Calculations on the (100) surface of PbSn4S5 (I4) (9.1 Å film) with HISS yield an electron affinity of 3.3 eV.
Calculations on a (11-20) slab of KCd2Zn2As3 (potassium cadmium zinc arsenide) (R-3m) (10.5 Å thick) with HSE12 yield an electron affinity of 3.4 eV.